DFT results

Task: estimate the HSE06 result for K$_4$LiInSn$_3$ intermetallic (Cc, No. 9).
Answer: theoretical bandgap energy 0.95 eV

Task: estimate the HSE06+D3 result for CrP$_2$N$_5$ (P2$_1$/c, No. 14).
Answer: theoretical bandgap energy 2.62 eV

Q: What does r²SCAN+U give for the barium molybdenum rhenium oxide Ba$_4$Mo$_2$ReO$_{12}$ (R-3m, No. 166)?
A: The theoretical bandgap energy is 0.36 eV.

Q: What does HSE06 give for the calcium aluminum oxide CaAl$_2$O$_4$ (Cmcm, No. 63)?
A: The theoretical bandgap energy is 6.27 eV.

Task: estimate the DD-r²SCANH with spin-orbit coupling result for Bi2O3 (C2/c).
Answer: theoretical bandgap energy 3.29 eV
Measurements on Bi2O3 (phase not stated) find a band gap of 2.8 eV (n-type electrode).

Q: What does r²SCAN+U give for the lithium manganese titanium oxide LiMnTiO$_4$ (P3$_1$21, No. 152)?
A: The theoretical bandgap energy is 1.33 eV.

Q: What does HSE06 give for LiGa$_2$AsSe$_2$ (I-4m2, No. 119)?
A: The theoretical bandgap energy is 1.80 eV.

Q: What does HSE06 give for CHF$_3$ (R3m, No. 160)?
A: The theoretical bandgap energy is 10.90 eV.

Task: estimate the r²SCAN+U result for Cr2NbO6 (Pbcn).
Answer: theoretical bandgap energy 0.00 eV

Q: What does DD-r²SCANH with spin-orbit coupling give for Mg4Nb2O9 (P-3c1)?
A: The theoretical bandgap energy is 6.46 eV.

Q: What does HSE06 give for MgBeTe2 (Pna21)?
A: The theoretical bandgap energy is 3.26 eV.

Task: estimate the HSE06 result for MnSc$_2$In$_2$Al$_3$O$_{12}$ (P-6m2, No. 187).
Answer: theoretical bandgap energy 2.57 eV